First-principles data

| formula | case | functional | remark | NQCC C_Q for ¹⁷O [MHz] |
|---|---|---|---|---|
| low-density non-crystalline InGaZnO4 (mass density 4.75 g/cm³) | O atom (bonded to 1 In and 2 Ga; 2.14 Å from the defect) at interstitial H (charge +1; as a hydroxyl; nearest metals Zn at 2.4 Å, In at 2.5 Å, Zn at 2.6 Å, Ga at 3.3 Å and Ga at 3.7 Å) | HSE06 on r2SCAN geometries | such values missed their lab check; a learned potential made the glass | 4.04 |